Calculated properties

crystal & symmetry & system & measured & theory & result \\
\hline
monoclinic Nb5HfN6 & #12 & uniaxial strain ε = -1.5% along [100] & - & PBE & lattice constant a 15.99 Å; lattice constant b 3.132 Å; lattice constant c 5.539 Å; density 9.188 g/cm³; mean distance to the nearest neighbour 2.192 Å; shortest distance from Hf to its first shell of neighbours 2.168 Å \\
orthorhombic MnRuO4 & #47 & -2% equibiaxial strain in (001) & - & PBEsol & lattice constant a 2.915 Å; lattice constant b 6.137 Å; lattice constant c 6.353 Å; density 6.428 g/cm³; mean distance to the nearest neighbour 1.876 Å; shortest distance from Ru to its first shell of neighbours 1.896 Å \\
cuprite (copper(I) oxide) & - & - & a = 4.26 Å (cubic), density = 6.1 g/cm³ (cuprite, specific gravity) & PBEsol & lattice constant a 4.225 Å; density 6.299 g/cm³; mean distance to the nearest neighbour 1.830 Å; shortest distance from Cu to its first shell of neighbours 1.830 Å; longest distance from Cu to its first shell of neighbours 1.830 Å \\
hexagonal Ge3Hf3N8 & #174 & -2% equibiaxial strain in (0001) & - & PBEsol & lattice constant a 8.344 Å; lattice constant c 3.291 Å; density 7.241 g/cm³; mean distance to the nearest neighbour 1.892 Å; shortest distance from Hf to its first shell of neighbours 1.990 Å; longest distance from Hf to its first shell of neighbours 2.077 Å \\
monoclinic Ga2Al7P3As6 & #8 & uniaxial strain ε = -4.5% along [100] & - & PBEsol & lattice constant a 6.555 Å; lattice constant b 12.10 Å; lattice constant c 9.776 Å; density 3.732 g/cm³; mean distance to the nearest neighbour 2.384 Å; shortest distance from As to its first shell of neighbours 2.405 Å \\
rhombohedral Al2GaInO6 & #146 & +0.5% equibiaxial strain in (0001) & - & PBE & lattice constant a 5.095 Å; lattice constant c 13.45 Å; density 5.512 g/cm³; mean distance to the nearest neighbour 1.932 Å; shortest distance from Al to its first shell of neighbours 1.893 Å; longest distance from Al to its first shell of neighbours 2.017 Å \\
La2Ru6InSi3 & Pmm2 & -1.5% uniaxial strain along [001] & - & PBEsol & lattice constant a 3.742 Å; lattice constant b 5.605 Å; lattice constant c 9.875 Å; density 8.685 g/cm³; mean distance to the nearest neighbour 2.571 Å; shortest distance from La to its first shell of neighbours 3.102 Å \\
tetragonal InSc2YN4 & #119 & uniaxial strain ε = -2% along [110] & - & PBEsol & lattice constant a 4.591 Å; lattice constant c 9.291 Å; density 5.933 g/cm³; mean distance to the nearest neighbour 2.242 Å; shortest distance from Y to its first shell of neighbours 2.298 Å; longest distance from Y to its first shell of neighbours 2.401 Å \\